DFT results

According to r²SCAN, ordered Ba0.5Sr0.5Au2 (space group P6/mmm, #191) has a volume of 26.9 Å³/atom.
At the r²SCAN level, MnNiIr2 (space group I-4m2, #119) shows a volume of 13.1 Å³/atom.
At the r²SCAN level, NdZnTl (space group P63/mmc, #194) shows a volume of 24.7 Å³/atom.
According to r2SCAN+rVV10, La2Ru (space group C2/m, #12) has a volume of 30.1 Å³/atom.